Within DFT-PBE, a freestanding sheet of hafnium titanium tin sulfide Hf<sub>2</sub>TiSnS<sub>8</sub> (Pm, No. 6) (2-layer stack) is found to have a calculated band gap of 0.53 eV.